DFT results

r²SCAN with HSE06 band edges gives Ni on Mg's site in AgMgVO4 [Pnma] (remark: further charges may be stable) a unpaired electrons (charge +1) of 1, a unpaired electrons (charge 0) of 2 and a unpaired electrons (charge -1) of 1.